Simulation summary

[r2SCAN] amorphous 4:1:1 indium-gallium-zinc oxide, O atom (of a hydroxyl; neighbours In at 2.06 Å (which has 5 O), In at 2.12 Å (6 O); H at 0.974 Å; 0.97 Å from the defect) at interstitial H (charge -1; as a hydroxyl; nearest metals Zn at 2.2 Å, In at 2.4 Å, In at 2.6 Å, Ga at 2.7 Å and Zn at 3.2 Å) (remark: such values missed their lab check; a learned potential made the glass; the structure isn't a minimum in HSE06; metals trap two of the electrons, and in HSE06 such forms are almost never as stable as charge +1; includes a lasting rearrangement of the glass): ¹⁷O quadrupolar coupling constant C_Q = 6.75 MHz, η_Q = 0.68
[r2SCAN] amorphous 5:1:6 indium-gallium-zinc oxide, O atom (bonded to 2 In and 2 Zn; 2.91 Å from the defect) at an O vacancy holding two H (charge 0; as two H on metals; the missing O was bonded to 1 In and 3 Zn; nearest metals Zn at 1.9 Å, Zn at 1.9 Å, In at 2.1 Å, Zn at 2.2 Å and In at 3.6 Å) (remark: such values missed their lab check; a learned potential made the glass): ¹⁷O quadrupolar coupling constant C_Q = 1.90 MHz, η_Q = 0.52
[HSE06 on r2SCAN geometries] amorphous 2:2:1 indium-gallium-zinc oxide, O atom (bonded to 1 In, 2 Ga and 1 Zn; 2.66 Å from the defect) at interstitial H (charge +1; as a hydroxyl; nearest metals Ga at 2.4 Å, In at 2.5 Å, Ga at 2.7 Å, Ga at 2.8 Å and In at 3.2 Å) (remark: such values missed their lab check; a learned potential made the glass; the sign means little, as η is near 1): ¹⁷O quadrupolar coupling constant C_Q = -3.96 MHz
[r2SCAN] amorphous In2O3, O atom (bonded to 3 In; 3.96 Å from the defect) at an O vacancy holding one H (charge +1; as H on metal; the missing O was bonded to 3 In; nearest metals In at 1.6 Å, In at 2.2 Å, In at 2.4 Å, In at 3.1 Å and In at 3.8 Å) (remark: such values missed their lab check; a learned potential made the glass; includes a lasting rearrangement of the glass): ¹⁷O quadrupolar coupling constant C_Q = 3.47 MHz, η_Q = 0.38
[HSE06 on r2SCAN geometries] reduced-density amorphous InGaZnO4 (ρ = 4.75 g cm⁻³), O atom (bonded to 1 In, 1 Ga and 2 Zn; 2.62 Å from the defect) at an O vacancy holding one H (charge -1; as H on metal; the missing O was bonded to 1 In, 1 Ga and 1 Zn; nearest metals In at 1.7 Å, Zn at 1.8 Å, Ga at 2.3 Å, In at 3.7 Å and In at 4.2 Å) (remark: such values missed their lab check; a learned potential made the glass; metals trap two of the electrons, and in HSE06 such forms are almost never as stable as charge +1): ¹⁷O quadrupolar coupling constant C_Q = -1.80 MHz
[r2SCAN] amorphous 3:1:2 indium-gallium-zinc oxide, O atom (bonded to 3 In and 1 Zn; 2.92 Å from the defect) at interstitial H (charge +1; as a hydroxyl; nearest metals Zn at 2.3 Å, Zn at 2.3 Å, Zn at 2.5 Å, In at 2.6 Å and In at 2.7 Å) (remark: such values missed their lab check; a learned potential made the glass): ¹⁷O quadrupolar coupling constant C_Q = 1.32 MHz, η_Q = 0.47
[HSE06 on r2SCAN geometries] amorphous In-Zn oxide (In:Zn = 2:1), O atom (bonded to 3 In; to 4 In without the defect; 3.09 Å from the defect) at an O vacancy holding two H (charge 0; as two H on metals; the missing O was bonded to 4 In; nearest metals In at 2.1 Å, In at 2.2 Å, In at 2.7 Å, In at 3.0 Å and In at 3.5 Å) (remark: such values missed their lab check; a learned potential made the glass; the structure isn't a minimum in HSE06; the sign means little, as η is near 1): ¹⁷O quadrupolar coupling constant C_Q = 4.12 MHz
[r2SCAN with semicore states] amorphous 1:1:4 indium-gallium-zinc oxide, O atom (bonded to 1 In, 1 Ga and 1 Zn at 1.88 to 2.12 Å), undefected host, quenched structure no. 4 (remark: such values missed their lab check; a learned potential made the glass): ¹⁷O quadrupolar coupling constant C_Q = -3.96 MHz